Calculated properties

| formula | case | method | remark | result |
|---|---|---|---|---|
| clean CoSi₂(111) with the surface stacking sequence Si/Co/Si | I atom (bonded to Co and Si of the surface) of reacted TiI4 (split into I3Ti (on Co and Si) and I (on Co and Si)), coverage 0.91 per nm² | PBEsol ΔSCF on r2SCAN+rVV10 geometries | not checked against measurements; other products may be lower | core-level I 3d5/2 binding-energy shift (relative to I bonded to Ti in gaseous titanium tetraiodide, after adding the adsorbate-free surface's work function) -1.43 eV |
| hydroxylated m-HfO₂(1̄11) slab with 2.3 singly coordinated and 2.3 bridge-bonded OH groups per nm² of surface | I atom (bonded to Hf of the surface; accepting 2 H bonds from O) of reacted SiI4 (split into I3Si (on Hf and O) and I (on Hf)), coverage 0.76 per nm² | HSE06 ΔSCF on r2SCAN+rVV10 geometries | not checked against measurements; other products may be lower | I 3d5/2 BE shift (reference: I attached to Si in SiI₄ vapor) -2.91 eV |